First-principles data

At the DD-RSH-CAM level, 2H-WSe2 [No. 194] (shear strain of +1.12% between the [1-100] and [11-20] directions) shows a median energy of the optical transitions of 4.819 eV.